When Pb$_3$P$_4$O$_{13}$ (P-1, no. 2) is calculated with r²SCAN, the √⟨u²⟩ per Cartesian component for Pb at 298 K is 0.111 Å, the √⟨u²⟩ per Cartesian component for P at 298 K is 0.091 Å and the √⟨u²⟩ per Cartesian component for O at 298 K is 0.120 Å.